crystal & case & theory & remark & result \\
\hline
a-InGaZnO (In:Ga:Zn = 5:1:6) & O atom (bonded to 1 In, 1 Ga and 2 Zn at 1.88 to 2.19 Å), pristine, quenched model 2 & LAK on r2SCAN geometries & such values missed their lab check; a learned potential made the glass; the sign means little, as η is near 1 & C_Q(¹⁷O) -2.87 MHz \\
bare Cu(100) & ordered monolayer of the phosphonic acid C2H7O3P (R-PO(OH)2 → RPO3H* + ½ H2, R = ethyl), 5.26 molecules per nm², 2 per cell & r2SCAN+rVV10 on rev-vdW-DF2 geometries & not checked against measurements & substrate work function before coating 4.66 eV \\
surface reaction Al(CH$_{3}$)$_{3}$Cl(ads) + Rh(PF$_{3}$)$_{2}$(ads) → Rh(CH$_{3}$)(PF$_{3}$)$_{2}$(ads) + Al(CH$_{3}$)$_{2}$Cl(ads) on Rh(211) & - & harmonic transition-state theory on RPBE//rev-vdW-DF2 & only an estimate, as no saddle converged & common logarithm of the rate constant of the back reaction in s⁻¹ per site, at 300 °C and unit coverages -7.7 \\
gas-phase reaction Hf(CH3)2Cp2 + cyclo[NHSiH2NHSiH2] → Hf(cyclo[NSiH2NHSiH2])(CH3)2Cp + CpH & second reactant: a molecular model of a silazane ring of two Si; surface modeled: silicon nitride & PBE0-D3(BJ)//ωB97X-D3(BJ) & not checked against measurements; a structure keeps a stray imaginary mode & ΔH$_{r}$(T = 298 K) 56.8 kJ mol⁻¹ \\